Relaxed structures from a DFT study of B at the Σ13 (320)[001] symmetric tilt grain boundary in fcc Cu

They can include metastable forms and reference structures, such as a clean host or a free molecule. Learned potentials proposed many of the starting structures, and made any amorphous part.

A periodic cell (BCu150), relaxed in r2SCAN with the first 24 atoms held:
151
Lattice="5.3635 6.4461 0 -5.3635 6.4461 0 0 0 25.2424" pbc="T T T"
Cu -1.787 2.502 0
Cu 1.788 2.502 0
Cu -3.575 6.273 0
Cu 0 6.273 0
Cu 3.576 6.273 0
Cu 0 8.948 0
Cu -1.787 4.928 1.133
Cu 1.788 4.928 1.133
Cu 0 11.374 1.133
Cu 0 1.008 1.271
Cu -1.787 7.453 1.271
Cu 1.788 7.454 1.271
Cu 0 3.432 1.736
Cu -1.787 9.878 1.736
Cu 1.788 9.878 1.736
Cu 0 3.432 23.506
Cu -1.787 9.878 23.506
Cu 1.788 9.878 23.506
Cu 0 1.008 23.971
Cu -1.787 7.453 23.971
Cu 1.788 7.454 23.971
Cu -1.787 4.928 24.109
Cu 1.788 4.928 24.109
Cu 0 11.374 24.109
Cu -3.575 5.952 2.448
Cu -0.001 5.951 2.447
Cu 3.577 5.952 2.446
Cu 0 8.449 2.711
Cu 3.575 8.45 2.712
Cu -3.575 8.45 2.712
Cu -1.792 4.427 3.436
Cu 1.788 4.426 3.43
Cu 0.004 10.872 3.435
Cu 0.001 0.508 3.811
Cu -1.787 6.955 3.81
Cu 1.788 6.952 3.808
Cu -0.003 2.959 4.273
Cu -1.785 9.405 4.273
Cu 1.787 9.402 4.277
Cu -3.576 5.441 4.881
Cu -0.002 5.438 4.873
Cu 3.58 5.438 4.872
Cu -3.575 7.937 5.25
Cu 0.003 7.932 5.252
Cu 3.573 7.933 5.251
Cu 1.789 3.946 5.834
Cu -1.795 3.945 5.851
Cu 0.008 10.392 5.851
Cu -1.788 6.434 6.302
Cu 1.789 6.429 6.296
Cu 0.001 12.88 6.301
Cu -0.007 2.473 6.742
Cu -1.78 8.92 6.742
Cu 1.788 8.917 6.756
Cu -0.004 4.931 7.334
Cu 3.582 4.932 7.335
Cu -3.575 4.933 7.364
Cu -3.576 7.429 7.721
Cu 0.004 7.421 7.726
Cu 3.572 7.421 7.726
Cu -1.795 3.458 8.33
Cu 1.789 3.466 8.279
Cu 0.009 9.905 8.329
Cu -1.781 5.905 8.795
Cu 1.789 5.914 8.791
Cu -0.005 12.353 8.794
Cu -0.002 1.987 9.155
Cu -1.783 8.434 9.155
Cu 1.788 8.431 9.176
Cu -3.576 4.388 9.933
Cu -0.003 4.432 9.854
Cu 3.581 4.433 9.852
Cu -3.575 6.855 10.132
Cu -0.013 6.925 10.173
Cu 3.591 6.928 10.171
Cu 1.79 3.024 10.728
Cu -1.751 2.966 10.881
Cu -0.037 9.412 10.882
Cu 1.79 5.457 11.322
Cu -1.739 5.37 11.357
Cu -0.048 11.817 11.357
Cu 0.064 1.471 11.475
Cu -1.851 7.915 11.476
Cu 1.789 7.961 11.485
B 1.785 2.193 12.621
Cu 0.149 3.862 12.622
Cu -3.575 6.463 12.622
Cu -0.001 6.619 12.623
Cu 3.58 6.62 12.621
Cu -1.936 10.308 12.622
Cu 1.788 10.337 12.622
Cu 0.065 1.469 13.768
Cu -1.851 7.915 13.767
Cu 1.789 7.961 13.758
Cu -1.739 5.37 13.886
Cu 1.79 5.457 13.922
Cu -0.049 11.816 13.887
Cu -1.749 2.966 14.362
Cu -0.036 9.411 14.362
Cu 1.79 3.024 14.514
Cu -3.575 6.855 15.112
Cu -0.013 6.926 15.072
Cu 3.591 6.926 15.071
Cu -3.575 4.388 15.311
Cu -0.003 4.432 15.39
Cu 3.581 4.432 15.391
Cu -0.002 1.986 16.088
Cu -1.784 8.433 16.087
Cu 1.789 8.43 16.068
Cu -1.782 5.905 16.449
Cu -0.005 12.352 16.449
Cu 1.789 5.914 16.453
Cu -1.795 3.457 16.914
Cu 0.008 9.903 16.914
Cu 1.788 3.466 16.964
Cu -3.575 7.428 17.523
Cu 0.004 7.421 17.517
Cu 3.572 7.421 17.517
Cu -3.576 4.932 17.879
Cu -0.005 4.931 17.908
Cu 3.582 4.931 17.908
Cu -0.007 2.473 18.501
Cu -1.779 8.92 18.5
Cu 1.788 8.917 18.487
Cu -1.788 6.434 18.942
Cu 1.788 6.428 18.946
Cu 0.001 12.879 18.941
Cu -1.795 3.946 19.392
Cu 1.788 3.946 19.409
Cu 0.008 10.391 19.392
Cu -3.575 7.937 19.992
Cu 0.004 7.933 19.992
Cu 3.574 7.933 19.992
Cu -3.576 5.441 20.362
Cu -0.003 5.439 20.37
Cu 3.58 5.438 20.369
Cu -0.003 2.959 20.969
Cu -1.784 9.405 20.969
Cu 1.788 9.401 20.965
Cu 0.001 0.509 21.431
Cu -1.788 6.955 21.432
Cu 1.789 6.952 21.434
Cu -1.792 4.427 21.807
Cu 1.789 4.427 21.812
Cu 0.004 10.873 21.807
Cu 0.001 8.45 22.53
Cu -3.575 8.45 22.53
Cu 3.575 8.45 22.531
Cu -3.575 5.953 22.795
Cu 0 5.953 22.796
Cu 3.577 5.952 22.795

A periodic cell (BCu149), relaxed in r2SCAN with the first 24 atoms held:
150
Lattice="5.3635 6.4461 0 -5.3635 6.4461 0 0 0 25.2424" pbc="T T T"
Cu -1.787 2.502 0
Cu 1.788 2.502 0
Cu -3.575 6.273 0
Cu 0 6.273 0
Cu 3.576 6.273 0
Cu 0 8.948 0
Cu -1.787 4.928 1.133
Cu 1.788 4.928 1.133
Cu 0 11.374 1.133
Cu 0 1.008 1.271
Cu -1.787 7.453 1.271
Cu 1.788 7.454 1.271
Cu 0 3.432 1.736
Cu -1.787 9.878 1.736
Cu 1.788 9.878 1.736
Cu 0 3.432 23.506
Cu -1.787 9.878 23.506
Cu 1.788 9.878 23.506
Cu 0 1.008 23.971
Cu -1.787 7.453 23.971
Cu 1.788 7.454 23.971
Cu -1.787 4.928 24.109
Cu 1.788 4.928 24.109
Cu 0 11.374 24.109
Cu -3.575 5.942 2.458
Cu 0 5.935 2.46
Cu 3.577 5.936 2.459
Cu -3.576 8.436 2.721
Cu 0.003 8.435 2.722
Cu 3.573 8.435 2.721
Cu -1.794 4.403 3.446
Cu 1.788 4.402 3.45
Cu 0.007 10.85 3.446
Cu -0.003 0.483 3.825
Cu -1.784 6.929 3.825
Cu 1.789 6.923 3.822
Cu -0.007 2.928 4.289
Cu -1.782 9.375 4.289
Cu 1.788 9.371 4.305
Cu -3.574 5.409 4.897
Cu -0.003 5.392 4.9
Cu 3.58 5.393 4.901
Cu -3.575 7.898 5.263
Cu 0.011 7.889 5.269
Cu 3.564 7.889 5.27
Cu -1.802 3.898 5.878
Cu 1.789 3.894 5.886
Cu 0.016 10.343 5.878
Cu -1.779 6.381 6.324
Cu 1.788 6.36 6.318
Cu -0.008 12.827 6.324
Cu -0.017 2.421 6.755
Cu -1.77 8.866 6.755
Cu 1.788 8.856 6.819
Cu -0.017 4.845 7.402
Cu 3.595 4.844 7.403
Cu -3.575 4.878 7.385
Cu -3.576 7.366 7.719
Cu 0.029 7.354 7.742
Cu 3.547 7.353 7.743
Cu -1.83 3.381 8.39
Cu 1.788 3.381 8.384
Cu 0.045 9.825 8.393
Cu -1.781 5.848 8.828
Cu 1.788 5.79 8.802
Cu -0.005 12.293 8.831
Cu -0.022 1.907 9.127
Cu -1.767 8.353 9.126
Cu 1.791 8.358 9.339
Cu -3.573 4.391 9.944
Cu -0.115 4.259 10.002
Cu -1.672 10.703 10.003
Cu 0.044 6.844 10.163
Cu 3.533 6.84 10.164
Cu -3.574 6.914 10.163
Cu 1.787 2.967 10.927
Cu -2.184 2.775 11.348
Cu 1.787 5.367 11.329
B 1.786 7.514 11.335
Cu 0.4 9.222 11.349
Cu -0.061 1.563 11.42
Cu -1.808 5.437 11.372
Cu -1.726 8.014 11.419
Cu 0.023 11.88 11.373
Cu 0.063 6.705 12.549
Cu 3.515 6.701 12.55
Cu -0.038 4.008 12.617
Cu -3.574 6.816 12.601
Cu -1.751 10.455 12.617
Cu 1.791 10.732 12.793
Cu 1.791 8.214 13.363
Cu -0.049 1.659 13.697
Cu -1.737 8.107 13.696
Cu 1.787 5.538 13.881
Cu -1.738 5.62 13.892
Cu -0.047 12.065 13.892
Cu 1.789 3.111 14.316
Cu -1.816 3.168 14.322
Cu 0.033 9.614 14.321
Cu -3.574 7.092 15.034
Cu 0.071 7.083 14.987
Cu 3.506 7.083 14.987
Cu -3.574 4.617 15.347
Cu 0.007 4.556 15.32
Cu 3.571 4.556 15.318
Cu 1.789 8.588 15.901
Cu -0.022 2.127 16.015
Cu -1.764 8.573 16.015
Cu 1.789 6.037 16.416
Cu -1.759 6.067 16.404
Cu -0.026 12.513 16.404
Cu -1.801 3.594 16.869
Cu 1.788 3.572 16.871
Cu 0.015 10.04 16.867
Cu -3.575 7.547 17.471
Cu 0.025 7.546 17.451
Cu 3.553 7.547 17.451
Cu 0.001 5.036 17.861
Cu 3.575 5.037 17.861
Cu -3.575 5.062 17.86
Cu -0.009 2.57 18.446
Cu -1.777 9.017 18.446
Cu 1.788 9.021 18.413
Cu -0.009 0.084 18.904
Cu -1.777 6.53 18.905
Cu 1.788 6.523 18.911
Cu -1.794 4.031 19.358
Cu 1.788 4.022 19.359
Cu 0.007 10.478 19.357
Cu -3.574 8.006 19.956
Cu 0.008 8.008 19.951
Cu 3.569 8.007 19.95
Cu -3.575 5.512 20.342
Cu 0.001 5.503 20.342
Cu 3.575 5.503 20.343
Cu -0.003 3.01 20.938
Cu -1.784 9.456 20.939
Cu 1.789 9.458 20.929
Cu -0.003 0.555 21.411
Cu -1.785 7.002 21.412
Cu 1.788 7 21.414
Cu -1.789 4.465 21.791
Cu 1.789 4.463 21.791
Cu 0.003 10.912 21.79
Cu -3.575 8.474 22.512
Cu 0.002 8.475 22.512
Cu 3.574 8.474 22.511
Cu -3.576 5.972 22.786
Cu 0.001 5.971 22.786
Cu 3.575 5.971 22.786

A periodic cell (BCu150), relaxed in r2SCAN with the first 24 atoms held:
151
Lattice="5.3635 6.4461 0 -5.3635 6.4461 0 0 0 25.2424" pbc="T T T"
Cu -1.787 2.502 0
Cu 1.788 2.502 0
Cu -3.575 6.273 0
Cu 0 6.273 0
Cu 3.576 6.273 0
Cu 0 8.948 0
Cu -1.787 4.928 1.133
Cu 1.788 4.928 1.133
Cu 0 11.374 1.133
Cu 0 1.008 1.271
Cu -1.787 7.453 1.271
Cu 1.788 7.454 1.271
Cu 0 3.432 1.736
Cu -1.787 9.878 1.736
Cu 1.788 9.878 1.736
Cu 0 3.432 23.506
Cu -1.787 9.878 23.506
Cu 1.788 9.878 23.506
Cu 0 1.008 23.971
Cu -1.787 7.453 23.971
Cu 1.788 7.454 23.971
Cu -1.787 4.928 24.109
Cu 1.788 4.928 24.109
Cu 0 11.374 24.109
Cu -0.002 5.93 2.448
Cu 3.578 5.929 2.447
Cu -3.576 5.934 2.456
Cu -3.575 8.424 2.703
Cu 0.004 8.425 2.703
Cu 3.571 8.426 2.704
Cu -1.799 4.391 3.435
Cu 1.788 4.385 3.419
Cu 0.011 10.837 3.435
Cu -0.006 0.461 3.811
Cu -1.782 6.908 3.812
Cu 1.788 6.902 3.799
Cu -0.012 2.905 4.25
Cu -1.776 9.351 4.25
Cu 1.787 9.353 4.276
Cu -3.576 5.38 4.898
Cu -0.002 5.365 4.868
Cu 3.579 5.365 4.868
Cu -3.576 7.862 5.224
Cu 0.017 7.857 5.236
Cu 3.558 7.858 5.236
Cu 1.789 3.858 5.807
Cu -1.798 3.867 5.858
Cu 0.01 10.313 5.857
Cu -1.765 6.329 6.306
Cu 1.788 6.322 6.285
Cu -0.024 12.777 6.305
Cu -0.02 2.373 6.683
Cu -1.768 8.819 6.683
Cu 1.787 8.828 6.751
Cu -3.577 4.81 7.392
Cu 0.019 4.805 7.351
Cu 3.558 4.806 7.35
Cu -3.577 7.271 7.647
Cu 0.03 7.302 7.705
Cu 3.545 7.304 7.704
Cu 1.79 3.325 8.224
Cu -1.762 3.335 8.358
Cu -0.027 9.781 8.36
Cu -1.716 5.734 8.808
Cu 1.789 5.789 8.812
Cu -0.073 12.181 8.808
Cu -0.002 1.815 9.037
Cu -1.787 8.259 9.037
Cu 1.788 8.333 9.157
Cu 1.787 10.735 9.919
B 1.784 2.437 10.107
Cu 0.239 4.125 10.074
Cu 3.338 4.125 10.074
Cu -3.576 6.734 10.067
Cu 0.007 6.823 10.16
Cu 3.57 6.825 10.16
Cu -1.778 2.963 10.96
Cu -0.011 9.408 10.964
Cu 0.101 1.519 11.337
Cu -1.772 5.405 11.323
Cu -1.889 7.961 11.336
Cu -0.017 11.851 11.324
Cu 1.789 5.489 11.448
Cu 1.788 7.948 11.465
Cu 1.79 3.052 12.066
Cu -3.576 6.666 12.587
Cu -0.064 6.762 12.607
Cu 3.643 6.762 12.607
Cu 1.789 10.463 12.64
Cu -0.184 4.168 12.79
Cu -1.604 10.616 12.792
Cu 0.035 1.729 13.659
Cu 1.789 8.066 13.732
Cu -1.821 8.176 13.658
Cu -1.842 5.607 13.933
Cu 1.789 5.572 13.914
Cu 0.056 12.053 13.934
Cu -1.82 3.133 14.405
Cu 0.035 9.579 14.405
Cu 1.789 3.185 14.504
Cu -0.032 7.075 15.048
Cu 3.61 7.074 15.048
Cu -3.574 7.098 15.051
Cu -3.575 4.574 15.385
Cu -0.035 4.587 15.383
Cu 3.613 4.587 15.384
Cu -0.006 2.133 16.04
Cu -1.78 8.58 16.039
Cu 1.789 8.56 16.054
Cu 1.789 6.047 16.428
Cu -1.803 6.058 16.457
Cu 0.017 12.503 16.457
Cu -1.796 3.583 16.927
Cu 1.788 3.593 16.945
Cu 0.011 10.028 16.927
Cu -0.002 7.537 17.499
Cu 3.579 7.536 17.5
Cu -3.575 7.552 17.501
Cu -3.575 5.044 17.908
Cu -0.005 5.044 17.897
Cu 3.582 5.044 17.896
Cu -0.003 2.571 18.48
Cu -1.783 9.016 18.48
Cu 1.789 9.009 18.483
Cu 0.003 0.081 18.942
Cu -1.79 6.527 18.942
Cu 1.789 6.519 18.931
Cu -1.79 4.026 19.393
Cu 1.789 4.028 19.395
Cu 0.002 10.471 19.393
Cu -3.575 8.007 19.983
Cu 0.002 8.003 19.982
Cu 3.575 8.003 19.983
Cu -3.575 5.505 20.371
Cu 0 5.504 20.366
Cu 3.577 5.503 20.365
Cu 0 3.009 20.961
Cu -1.787 9.454 20.961
Cu 1.788 9.454 20.962
Cu 0 0.554 21.433
Cu -1.788 7 21.433
Cu 1.787 6.998 21.429
Cu -1.787 4.463 21.806
Cu 1.788 4.463 21.806
Cu -0.001 10.909 21.805
Cu -3.575 8.474 22.527
Cu 0 8.474 22.526
Cu 3.576 8.473 22.526
Cu -3.576 5.972 22.799
Cu 0.001 5.971 22.797
Cu 3.575 5.971 22.796

A periodic cell (BCu150), relaxed in r2SCAN with the first 24 atoms held:
151
Lattice="5.3635 6.4461 0 -5.3635 6.4461 0 0 0 25.2424" pbc="T T T"
Cu -1.787 2.502 0
Cu 1.788 2.502 0
Cu -3.575 6.273 0
Cu 0 6.273 0
Cu 3.576 6.273 0
Cu 0 8.948 0
Cu -1.787 4.928 1.133
Cu 1.788 4.928 1.133
Cu 0 11.374 1.133
Cu 0 1.008 1.271
Cu -1.787 7.453 1.271
Cu 1.788 7.454 1.271
Cu 0 3.432 1.736
Cu -1.787 9.878 1.736
Cu 1.788 9.878 1.736
Cu 0 3.432 23.506
Cu -1.787 9.878 23.506
Cu 1.788 9.878 23.506
Cu 0 1.008 23.971
Cu -1.787 7.453 23.971
Cu 1.788 7.454 23.971
Cu -1.787 4.928 24.109
Cu 1.788 4.928 24.109
Cu 0 11.374 24.109
Cu -3.576 5.95 2.446
Cu 0 5.952 2.445
Cu 3.576 5.951 2.447
Cu -3.576 8.449 2.709
Cu 0 8.449 2.709
Cu 3.576 8.448 2.709
Cu -1.787 4.423 3.431
Cu 1.787 4.424 3.432
Cu 0 10.87 3.431
Cu 0 0.505 3.808
Cu -1.788 6.952 3.807
Cu 1.788 6.952 3.807
Cu 0 2.954 4.273
Cu -1.79 9.399 4.271
Cu 1.79 9.4 4.271
Cu -3.574 5.435 4.873
Cu 0 5.438 4.87
Cu 3.575 5.435 4.873
Cu -3.58 7.93 5.247
Cu -0.001 7.933 5.248
Cu 3.579 7.93 5.249
Cu -1.784 3.942 5.843
Cu 1.784 3.942 5.842
Cu 0.001 10.386 5.836
Cu -1.789 6.432 6.293
Cu 1.787 6.431 6.294
Cu 0 12.868 6.298
Cu 0 2.465 6.749
Cu -1.794 8.915 6.74
Cu 1.793 8.915 6.741
Cu -3.572 4.923 7.34
Cu 0 4.932 7.333
Cu 3.572 4.923 7.34
Cu -3.579 7.413 7.719
Cu -0.001 7.424 7.719
Cu 3.578 7.412 7.72
Cu 1.778 3.45 8.309
Cu -1.777 3.45 8.309
Cu 0 9.902 8.29
Cu -1.785 5.906 8.781
Cu 1.785 5.907 8.782
Cu 0 12.341 8.799
Cu 0 1.97 9.171
Cu -1.8 8.429 9.153
Cu 1.798 8.429 9.153
Cu -3.543 4.414 9.863
Cu 0.001 4.419 9.854
Cu 3.543 4.415 9.861
Cu -3.567 6.904 10.161
Cu 0 6.911 10.15
Cu 3.567 6.904 10.162
Cu -1.746 2.978 10.842
Cu 1.748 2.979 10.843
Cu -0.003 9.41 10.755
Cu -1.746 5.421 11.333
Cu 1.748 5.423 11.334
Cu 0 11.835 11.336
Cu 0.001 1.451 11.486
Cu -1.793 7.951 11.479
Cu 1.791 7.954 11.478
Cu 0 3.897 12.622
Cu -3.549 6.591 12.621
Cu 0 6.618 12.622
Cu 3.55 6.595 12.622
B 0.002 10.174 12.622
Cu -1.996 10.347 12.622
Cu 1.999 10.348 12.623
Cu 0.002 1.451 13.757
Cu -1.793 7.951 13.764
Cu 1.791 7.955 13.764
Cu -1.746 5.422 13.91
Cu 1.747 5.424 13.911
Cu 0 11.836 13.908
Cu -1.745 2.978 14.401
Cu 1.749 2.979 14.401
Cu -0.003 9.41 14.487
Cu -3.566 6.902 15.082
Cu 0 6.911 15.094
Cu 3.567 6.904 15.081
Cu -3.543 4.413 15.381
Cu 0 4.418 15.39
Cu 3.542 4.415 15.382
Cu 0.001 1.968 16.072
Cu -1.799 8.428 16.091
Cu 1.799 8.429 16.09
Cu 0.001 12.341 16.445
Cu -1.785 5.905 16.462
Cu 1.785 5.906 16.462
Cu -1.777 3.448 16.934
Cu 1.777 3.449 16.934
Cu 0 9.901 16.952
Cu -3.578 7.411 17.524
Cu 0 7.424 17.525
Cu 3.579 7.412 17.523
Cu -3.572 4.922 17.902
Cu 0 4.931 17.91
Cu 3.572 4.923 17.903
Cu 0.001 2.464 18.494
Cu -1.793 8.914 18.503
Cu 1.794 8.914 18.502
Cu -1.788 6.43 18.949
Cu 1.788 6.431 18.95
Cu 0 12.867 18.945
Cu -1.784 3.941 19.4
Cu 1.784 3.941 19.401
Cu 0 10.386 19.406
Cu -3.578 7.929 19.995
Cu 0 7.933 19.996
Cu 3.58 7.93 19.994
Cu -3.574 5.434 20.369
Cu 0 5.438 20.374
Cu 3.574 5.435 20.37
Cu 0 2.954 20.97
Cu -1.79 9.4 20.971
Cu 1.79 9.4 20.97
Cu 0 0.505 21.435
Cu -1.788 6.952 21.435
Cu 1.788 6.953 21.436
Cu -1.787 4.424 21.811
Cu 1.787 4.425 21.811
Cu 0 10.87 21.811
Cu -3.576 8.449 22.534
Cu 0.001 8.449 22.533
Cu 3.576 8.449 22.533
Cu -3.575 5.951 22.795
Cu 0 5.952 22.798
Cu 3.576 5.951 22.796

A periodic cell (BCu149), relaxed in r2SCAN with the first 24 atoms held:
150
Lattice="5.3635 6.4461 0 -5.3635 6.4461 0 0 0 25.2424" pbc="T T T"
Cu -1.787 2.502 0
Cu 1.788 2.502 0
Cu -3.575 6.273 0
Cu 0 6.273 0
Cu 3.576 6.273 0
Cu 0 8.948 0
Cu -1.787 4.928 1.133
Cu 1.788 4.928 1.133
Cu 0 11.374 1.133
Cu 0 1.008 1.271
Cu -1.787 7.453 1.271
Cu 1.788 7.454 1.271
Cu 0 3.432 1.736
Cu -1.787 9.878 1.736
Cu 1.788 9.878 1.736
Cu 0 3.432 23.506
Cu -1.787 9.878 23.506
Cu 1.788 9.878 23.506
Cu 0 1.008 23.971
Cu -1.787 7.453 23.971
Cu 1.788 7.454 23.971
Cu -1.787 4.928 24.109
Cu 1.788 4.928 24.109
Cu 0 11.374 24.109
Cu -3.575 5.946 2.467
Cu 0.001 5.947 2.452
Cu 3.577 5.947 2.467
Cu -3.572 8.442 2.723
Cu 0 8.448 2.723
Cu 3.572 8.441 2.723
Cu -1.794 4.416 3.442
Cu 1.796 4.417 3.442
Cu 0.001 10.876 3.458
Cu 0.001 0.494 3.843
Cu -1.778 6.943 3.832
Cu 1.778 6.944 3.831
Cu 0 2.942 4.275
Cu -1.779 9.4 4.293
Cu 1.779 9.4 4.293
Cu -3.562 5.43 4.927
Cu 0.001 5.419 4.875
Cu 3.563 5.43 4.928
Cu -3.558 7.914 5.266
Cu 0 7.932 5.282
Cu 3.558 7.914 5.265
Cu -1.783 3.923 5.863
Cu 1.785 3.923 5.864
Cu 0.001 10.406 5.899
Cu -1.738 6.405 6.356
Cu 1.739 6.405 6.354
Cu -0.001 12.853 6.357
Cu 0.001 2.435 6.726
Cu -1.783 8.925 6.771
Cu 1.784 8.925 6.769
Cu 0.001 4.886 7.347
Cu -3.489 4.918 7.444
Cu 3.489 4.917 7.447
Cu -3.503 7.372 7.718
Cu 3.501 7.372 7.717
Cu 0.001 7.446 7.789
Cu -1.727 3.424 8.372
Cu 1.727 3.423 8.376
Cu 0.001 9.894 8.366
Cu 0.001 12.277 8.808
Cu -0.002 1.793 9.031
Cu -1.503 5.871 9.05
Cu 1.503 5.87 9.05
Cu -1.82 8.482 9.171
Cu 1.823 8.483 9.171
Cu -3.562 4.368 9.938
Cu 3.564 4.365 9.943
Cu -0.002 3.929 10.143
Cu -3.524 6.866 10.118
Cu 3.524 6.863 10.118
B -0.003 5.91 10.626
Cu 0.004 9.483 11.024
Cu -1.316 7.427 11.161
Cu 1.315 7.425 11.161
Cu -0.001 1.588 11.341
Cu 0.001 11.953 11.334
Cu -3.158 9.084 11.413
Cu 3.157 9.085 11.406
Cu -1.823 5.08 11.471
Cu 1.821 5.079 11.469
Cu -3.521 6.697 12.532
Cu 3.522 6.695 12.53
Cu 0 3.79 12.712
Cu -1.621 10.528 12.737
Cu 1.623 10.529 12.739
Cu 0.001 6.26 12.756
Cu -1.684 8.047 13.461
Cu 1.687 8.047 13.461
Cu 0 1.544 13.656
Cu 0 12.007 13.915
Cu -1.889 5.476 13.965
Cu 1.889 5.475 13.964
Cu -1.862 3.032 14.275
Cu 1.864 3.031 14.274
Cu 0.001 9.519 14.402
Cu -3.543 7.028 14.998
Cu 0.002 6.998 15.027
Cu 3.543 7.028 14.998
Cu 0.001 4.48 15.272
Cu -3.613 4.51 15.384
Cu 3.613 4.51 15.384
Cu -1.773 8.497 15.935
Cu 1.774 8.497 15.935
Cu 0 2.07 15.977
Cu -1.785 5.987 16.43
Cu 1.786 5.987 16.43
Cu 0 12.466 16.421
Cu -1.797 3.519 16.848
Cu 1.796 3.519 16.848
Cu 0 9.966 16.911
Cu -3.567 7.496 17.455
Cu 0 7.488 17.466
Cu 3.568 7.496 17.455
Cu 0 4.979 17.848
Cu -3.577 4.998 17.878
Cu 3.577 4.998 17.878
Cu 0 2.522 18.427
Cu -1.79 8.967 18.424
Cu 1.79 8.967 18.425
Cu 0 0.042 18.914
Cu -1.784 6.484 18.914
Cu 1.784 6.483 18.913
Cu -1.787 3.984 19.353
Cu 1.787 3.984 19.353
Cu 0 10.434 19.372
Cu -3.575 7.971 19.951
Cu 0.001 7.974 19.954
Cu 3.576 7.971 19.951
Cu -3.574 5.475 20.349
Cu 0 5.471 20.339
Cu 3.573 5.475 20.348
Cu 0 2.983 20.931
Cu -1.789 9.431 20.932
Cu 1.789 9.431 20.932
Cu 0 0.533 21.416
Cu -1.787 6.98 21.415
Cu 1.787 6.979 21.414
Cu -1.786 4.445 21.79
Cu 1.785 4.445 21.79
Cu 0 10.892 21.795
Cu -3.575 8.463 22.511
Cu 0 8.463 22.513
Cu 3.576 8.463 22.511
Cu -3.575 5.961 22.787
Cu 0 5.961 22.784
Cu 3.574 5.962 22.787

A periodic cell (BCu149), relaxed in r2SCAN with the first 24 atoms held:
150
Lattice="5.3635 6.4461 0 -5.3635 6.4461 0 0 0 25.2424" pbc="T T T"
Cu -1.787 2.502 0
Cu 1.788 2.502 0
Cu -3.575 6.273 0
Cu 0 6.273 0
Cu 3.576 6.273 0
Cu 0 8.948 0
Cu -1.787 4.928 1.133
Cu 1.788 4.928 1.133
Cu 0 11.374 1.133
Cu 0 1.008 1.271
Cu -1.787 7.453 1.271
Cu 1.788 7.454 1.271
Cu 0 3.432 1.736
Cu -1.787 9.878 1.736
Cu 1.788 9.878 1.736
Cu 0 3.432 23.506
Cu -1.787 9.878 23.506
Cu 1.788 9.878 23.506
Cu 0 1.008 23.971
Cu -1.787 7.453 23.971
Cu 1.788 7.454 23.971
Cu -1.787 4.928 24.109
Cu 1.788 4.928 24.109
Cu 0 11.374 24.109
Cu -3.572 5.921 2.456
Cu 0 5.933 2.467
Cu 3.572 5.921 2.457
Cu -3.586 8.419 2.716
Cu 0.001 8.419 2.712
Cu 3.585 8.418 2.716
Cu -1.766 4.383 3.448
Cu 1.765 4.383 3.448
Cu 0.001 10.817 3.428
Cu 0.001 0.439 3.811
Cu -1.801 6.899 3.826
Cu 1.801 6.899 3.828
Cu -0.001 2.891 4.314
Cu -1.812 9.339 4.261
Cu 1.812 9.34 4.261
Cu -3.57 5.34 4.883
Cu 3.571 5.34 4.884
Cu 0 5.377 4.925
Cu -0.001 7.853 5.228
Cu -3.613 7.836 5.267
Cu 3.613 7.836 5.268
Cu 0 10.281 5.826
Cu -1.758 3.846 5.893
Cu 1.758 3.845 5.894
Cu -1.831 6.314 6.326
Cu 1.829 6.313 6.328
Cu 0 12.728 6.309
Cu -1.824 8.801 6.686
Cu 1.824 8.802 6.686
Cu -0.001 2.348 6.852
Cu -3.576 4.765 7.384
Cu -0.002 4.779 7.428
Cu 3.577 4.764 7.386
Cu -0.002 7.237 7.628
Cu -3.638 7.276 7.75
Cu 3.636 7.274 7.751
Cu 0.001 9.759 8.249
Cu -1.778 3.275 8.46
Cu 1.775 3.275 8.46
Cu -1.844 5.697 8.823
Cu 1.842 5.697 8.822
Cu 0.002 12.191 8.847
Cu -1.767 8.218 8.999
Cu 1.765 8.216 8.998
Cu 0 1.822 9.435
Cu -0.001 4.255 9.989
Cu -0.001 6.732 10.083
B -0.004 8.871 10.112
Cu -1.644 10.512 10.13
Cu 1.644 10.511 10.128
Cu -3.563 6.793 10.166
Cu 3.565 6.789 10.165
Cu -1.788 5.399 11.333
Cu 1.786 5.4 11.332
Cu 1.737 8.05 11.288
Cu -1.735 8.053 11.291
Cu -1.477 2.767 11.409
Cu 1.478 2.77 11.406
Cu 0.002 12.003 11.406
Cu 0.002 9.539 12.043
Cu -3.517 6.823 12.543
Cu 3.52 6.822 12.542
Cu 0.001 6.821 12.568
Cu -3.424 4.27 12.795
Cu 0 4.292 12.753
Cu 3.425 4.269 12.793
Cu 0.001 1.777 13.305
Cu -1.788 8.292 13.611
Cu 1.791 8.291 13.609
Cu -1.754 5.743 13.924
Cu 1.756 5.743 13.923
Cu 0.001 12.137 13.876
Cu -1.712 3.238 14.324
Cu 1.714 3.238 14.322
Cu 0.002 9.725 14.472
Cu -3.603 7.189 14.959
Cu 0.002 7.222 15.016
Cu 3.606 7.189 14.958
Cu -3.535 4.679 15.357
Cu 0.001 4.708 15.37
Cu 3.537 4.678 15.356
Cu 0.001 2.202 15.892
Cu -1.819 8.671 15.993
Cu 1.822 8.671 15.992
Cu -1.793 6.166 16.419
Cu 1.796 6.168 16.419
Cu 0.001 12.567 16.396
Cu -1.757 3.666 16.875
Cu 1.759 3.667 16.875
Cu 0 10.108 16.913
Cu -3.596 7.614 17.44
Cu 3.598 7.614 17.439
Cu 0 7.635 17.465
Cu -3.566 5.11 17.869
Cu 0 5.136 17.877
Cu 3.568 5.11 17.869
Cu 0.001 2.627 18.413
Cu -1.804 9.08 18.443
Cu 1.806 9.079 18.442
Cu 0.001 0.128 18.905
Cu -1.795 6.593 18.912
Cu 1.796 6.593 18.911
Cu -1.776 4.083 19.361
Cu 1.776 4.083 19.362
Cu 0.001 10.521 19.369
Cu 3.585 8.049 19.947
Cu -3.584 8.05 19.948
Cu 0.001 8.055 19.954
Cu -3.575 5.544 20.347
Cu 3.575 5.545 20.348
Cu 0 5.556 20.351
Cu 0 3.044 20.93
Cu -1.793 9.49 20.938
Cu 1.794 9.489 20.937
Cu 0 0.581 21.414
Cu -1.79 7.032 21.416
Cu 1.79 7.031 21.416
Cu -1.786 4.49 21.791
Cu 1.785 4.49 21.791
Cu 0 10.931 21.793
Cu -3.578 8.49 22.511
Cu 0 8.49 22.51
Cu 3.578 8.49 22.509
Cu -3.576 5.983 22.789
Cu 0 5.985 22.792
Cu 3.576 5.982 22.79
